Calculated properties

Q: What does r²SCAN give for SnIn3La4 (Pmm2)?
A: The shortest In–In distance is 2.95 Å, the shortest In–Sn bond length is 2.96 Å, the shortest La–In bond length is 3.39 Å and the shortest La–Sn bond length is 3.39 Å.

Task: estimate the r²SCAN result for Ir2Sc3Y2 (C2/m).
Answer: shortest Sc–Ir bond length 2.70 Å and shortest Y–Ir bond length 2.89 Å

Q: What does r²SCAN give for Os2SmSi2 (I4/mmm)?
A: The shortest Os–Si bond length is 2.39 Å and the shortest Sm–Os bond length is 3.21 Å.

Q: What does r²SCAN give for CuCoSe4 (P2/m)?
A: The shortest Cu–Se bond length is 2.36 Å and the shortest Co–Se bond length is 2.37 Å.

Task: estimate the r²SCAN result for V2Te2O9 (P2_1/c).
Answer: shortest V–O bond length 1.58 Å and shortest Te–O bond length 1.88 Å

Q: What does r²SCAN give for YbI3O9 (P2_1/c)?
A: The shortest I–O bond length is 1.79 Å and the shortest Yb–O bond length is 2.21 Å.

Task: estimate the r2SCAN+rVV10 result for Tl5At2Cl3 (C2/m).
Answer: shortest Tl–Cl bond length 3.06 Å and shortest Tl–At bond length 3.54 Å

Task: estimate the r²SCAN result for InRuNi2C (P4/mmm).
Answer: shortest Ni–C bond length 1.95 Å, shortest Ru–C bond length 1.99 Å and shortest Ru–In bond length 2.76 Å